With r2SCAN+D3(BJ), we obtain for ZrSn2Se6 (P-3m1, #164) (constrained to the ZrPt2Se6 lattice) (remark: without LO-TO splitting) a highest Γ-point phonon frequency of 276 cm⁻¹.
With EAM (force field), we obtain for NiAu4Cu2 (I4/mmm) a modulus of rigidity (Hill average) of 30.50 GPa, an isotropic Young's modulus in the Voigt–Reuss–Hill (VRH) scheme of 84.36 GPa, an elastic tensor component C11 of 173.1 GPa, an elastic tensor component C12 of 101.9 GPa, an elastic tensor component C13 of 114.7 GPa and an elastic tensor component C33 of 115.5 GPa.
Calculations on CSi7 (Cm, #8) with PBEsol yield a volume per atom of 17.2 Å^3/atom.
Calculations on VZrSnSe6 (R3, #146) with r2SCAN+rVV10 yield a frequency of the lowest Γ-point optical mode (negative values denote imaginary frequencies) of 52.85 cm⁻¹.
Calculations on ordered Rb0.5Na0.25Li0.25Br (P4mm, #99) with BEEF-vdW yield a m_h* (harmonic average over directions) of 1.136 mₑ and a maximum zone-centre phonon frequency ω_max of the modelled cell of 439.5 cm⁻¹.
With PBEsol, we obtain for Mg3TaPd4 (P4/mmm) an electronic density of states near the Fermi level (within about 0.2 eV) of 0.429 states/eV per atom, a modulus of rigidity (Hill average) of 57.01 GPa, an isotropic Young's modulus in the Voigt–Reuss–Hill (VRH) scheme of 148.5 GPa, an elastic tensor component C11 of 211.6 GPa, an elastic tensor component C12 of 67.25 GPa and an elastic tensor component C13 of 105.0 GPa.
Calculations on MgSnBi2 (I-42d, #122) with r2SCAN yield a mass density of 6.175 g/cm³, an average nearest-neighbour interatomic distance of 2.896 angstrom, a lattice constant a of 6.732 angstrom, a lattice parameter c of 13.31 angstrom and a mean distance between the magnesium site and the 4 closest atoms of 2.887 angstrom.
With PBEsol, we obtain for Ca2PtO4 (Cmmm, #65) (remark: without LO-TO splitting) a highest Γ-point phonon frequency of 538 cm⁻¹.
Calculations on Ni3InSn2 (Cmmm) with HISS yield a calculated E_gap of 0.00 eV.
Calculations on ordered Na0.5Li0.5TaS2 (P-3m1, #164) (-1% (0001) biaxial strain) with LDA+SOC (remark: without LO-TO splitting) yield a highest Γ-point phonon frequency of 441 cm⁻¹.
Calculations on TiAuGa2 (P4/mmm) (on the lattice of TiAuAl2) with HSE06 yield a calculated E_gap of 0.00 eV.
Calculations on Zn2AlBiO6 (R3) with r2SCAN+D3(BJ)-ATM yield a calculated direct gap E_g,dir of 1.534 eV.